1. Li5MnOF5 in P-6m2: r2SCAN+U spacing between the uppermost valence band and the next one of like spin 0.07 eV
2. Cs4PtAs2 in R-3m: r2SCAN+rVV10 electron density-of-states effective mass 1.9 m₀, N_C (300 K) 6.5e+19 cm^-3, splitting between the lowest CB and the next like-spin CB 0.13 eV, effective mass (holes) 4.4 m₀, hole density-of-states effective mass 5.0 m₀, valence-band effective DOS at 300 K 2.8e+20 cm^-3